Computed values

Calculations on Ir(hfac)(CO)2 adsorbed on Ir(211) precovered with 2.2 B per nm² (1.82 nm² cell, hfac: hexafluoroacetylacetonate) with rev-vdW-DF2 yield a net Bader charge on the adsorbate of -0.51 e, a work function change on adsorption of 0.09 eV and a highest harmonic wavenumber of the adsorbate of 3146 cm-1.

Calculations on Cl transfer to the surface (RuCl2(CO)3* → RuCl(CO)3* + Cl*) on the Al-terminated RuAl(100) slab with a preadsorbed H layer of 13.0 atoms nm⁻² (1.07 nm² cell) with harmonic transition-state theory on rev-vdW-DF2 (remark: this method missed its lab check on clean surfaces' barriers; the layer rearranges into a higher form than its reference, and a lower one may exist; any barrier to entering the layer is left out; may be too fast, as any rise to the separated fragments isn't counted) yield a log10 of the reaction probability per collision from the gas (300 °C, if the layer doesn't block it) of 0.0.

With r2SCAN on HSE06 geometries, we obtain for titanium-site nickel in antiferrodistortive SrTiO3 (charge -1, spin 1/2, about C1 symmetry, nucleus: O with 1 Ti at 1.91 Å, 1 Ni at 1.94 Å and 4 Sr at 2.66 to 2.79 Å, 1.94 Å from the atom with the most spin) (remark: some of the distortion may be the host's own; in a test radical the isotropic part was over 25% off the all-electron value) an isotropic ¹⁷O hyperfine coupling a of -13.9 MHz and an axial ¹⁷O hyperfine coupling b (A∥ = a + 2b) of 0.86 MHz.

With rev-vdW-DF2 on r2SCAN+rVV10 geometries, we obtain for one strontium atom on free-standing graphene with a six-atom hole (one ring) whose 6 rim atoms each carry one fluorine atom (remark: the same calculation in r2SCAN+rVV10 missed its lab check; a lower state that displaces an atom of the sheet isn't counted) a binding energy (at its deepest site, against the free atom, positive if bound) of 1.32 eV and an energy relative to an adatom on the pristine sheet (at its deepest site) of -0.38 eV.

With binary-encounter-Bethe (BEB) theory on G0W0 levels//ωB97X-D3(BJ), we obtain for gaseous SiHClBr (name: bromochlorosilyl radical) (remark: this method missed its lab check) a peak total electron-impact ionization cross section of 11.3 Å².

Calculations on an isolated (110)-oriented ZnO slab with 10 cation planes, cut from the F-43m zinc blende structure (indexed on a 4.5 × 4.5 × 4.5 Å cell, 2×2 cell, with 3 H2O taken up on each face per 58 Å² cell) with LDA on r2SCAN+rVV10 geometries (remark: not checked against measurements; sensitive to the arrangement of H) yield a magnitude of the difference between its faces' vacuum levels of 0.00 eV.

With r2SCAN on r2SCAN+rVV10 geometries, we obtain for a C atom (bonded to H and 2 C, and to 3 W of the surface) of intact adsorbed ZrCp(NMe2)3 on bare W(110) (coverage 0.88 per nm²) (remark: partly dissociated, with a bond stretched by over 18%) a Bader charge of C (ground state) of -0.40 e, a Bader charge of C (with the core hole, counting its charge) of -1.18 e and an adsorbate's gain of Bader electrons with the core hole (which overstates the charge transfer) of 0.84.

Calculations on a defect pair of hafnium-site aluminum and hafnium-site tin in monoclinic HfO2 (charge 0, spin 1/2, about C1 symmetry, nucleus: O with 1 Al at 2.11 Å, 1 Hf at 2.28 Å and 1 Sn at 2.28 Å, with the most spin) with PBEsol on HSE06 geometries (remark: a lower, rearranged state exists) yield an isotropic ¹⁷O hyperfine coupling a of -22.8 MHz, an axial ¹⁷O hyperfine coupling b (A∥ = a + 2b) of -86.7 MHz, a quadrupole coupling eQVzz/h of ¹⁷O of -8.05 MHz and a net spin on the atom (in its Voronoi cell) of 0.602 electrons.

Calculations on a Ga atom (bonded to 5 O; 3.56 Å from the defect) at interstitial H (charge +1; as a hydroxyl; nearest metals Ga at 2.3 Å, Ga at 2.4 Å, Zn at 2.5 Å, Zn at 2.9 Å and Ga at 3.1 Å) in amorphous In-Ga-Zn oxide (In:Ga:Zn = 1:3:2) with HSE06 on r2SCAN geometries (remark: such values missed their lab check; a learned potential made the glass; includes a lasting rearrangement of the glass) yield a quadrupole coupling C_Q of ⁷¹Ga of 10.8 MHz.

With PBE0-D3(BJ)//ωB97X-D3(BJ), we obtain for the gas-phase reaction Nb(CH3)3Cl2 + HI → Nb(CH3)2Cl2I + CH4 (remark: the same calculation in ωB97M-V missed its lab check on transition metals' reaction enthalpies) a reaction enthalpy at 298 K of -143.9 kJ/mol.

With ωB97M-V/SMD//B3LYP-D4, we obtain for the aqueous cleavage of the Si-O bond of Si(OH)2-O in the ring Si(OH)2O(SiH2O)3 (a cluster model of SiO2) by OH⁻ with N(CH3)4⁺ (3 further explicit waters, etchant at 1 mol/L, its parts already together, associative path) (remark: this method missed its lab check; the change with temperature is unreliable) a Gibbs energy barrier at 80 °C (largest rise from the reactants or any minimum reached first) of 53.3 kJ/mol and a log10 of the Eyring rate per bond in s⁻¹ (80 °C, 1 mol/L of preassociated etchant) of 5.0.

Calculations on an O atom (of a hydroxyl; neighbours Ga at 1.88 Å (which has 4 O), Ga at 1.93 Å (5 O); H at 0.973 Å; 0.97 Å from the defect) at interstitial H (charge +1; as a hydroxyl; nearest metals Ga at 2.5 Å, Ga at 2.6 Å, Ga at 2.7 Å, Zn at 2.9 Å and Ga at 2.9 Å) in amorphous gallium zinc oxide with an atomic Ga:Zn ratio of 2:1 with r2SCAN with half a core hole (remark: such values missed their lab check; a learned potential made the glass; includes a lasting rearrangement of the glass) yield a shift of the onset of the O K-edge absorption (relative to the same atom without the defect) of 1.46 eV and a shift of the centroid of the O K-edge absorption (relative to the same atom without the defect) of 1.04 eV.